the elementary step cyclo[CCCH₂CHCCHCH₂CH]* + O* -> cyclo[CCCH₂CHCCCH₂CH]* + OH* on the Ir(111) surface was studied in rev-vdW-DF2 (remark: not checked against measurements), where its reaction energy E_rxn, non-interacting separate adsorbates equals 0.15 eV.
monoclinic (P21/c) HfO2 with Al on 12.5% of the cation sites and compensating vacancies on 3.12% of the O sites, with the dopants filling adjacent cation planes in turn, normal to the polar phase's a axis (σ = 0, Hf₂₈Al₄O₆₂ supercell) was studied in r²SCAN+rVV10, where its mean atomic charge of Al from Bader analysis equals 2.59 e, its mean atomic charge of Hf from Bader analysis equals 2.72 e and its mean atomic charge of O from Bader analysis equals -1.39 e.
Bis(ethylcyclopentadienyl)ruthenium adsorbed on a full inhibitor layer of acetylacetone (enol) (bound by Hacac + NH2* → C5H7O2* + NH3; 3.4 per nm²), less one molecule per cell, on a-Si₃N₄ with 4.3 NH₂/nm² and 4.3 NH/nm² (lateral cell area: 1.16 nm²) was studied in optB88-vdW//r²SCAN+rVV10 (remark: not checked against measurements; one patch of a glass that a learned potential made; the slab has a lower form), where its molecular adsorption energy, E(surface + molecule) − E(surface) − E(molecule) equals -1.09 eV.
MoCl5 adsorbed on adsorbate-free (010) face of NiSi (Miller indices referred to the Pnma cell with b shortest) (lateral cell area: 1.13 nm²) was studied in RPBE//r²SCAN+rVV10 (remark: not checked against measurements; the slab has a lower form), where its molecular adsorption energy, E(surface + molecule) − E(surface) − E(molecule) equals -2.16 eV.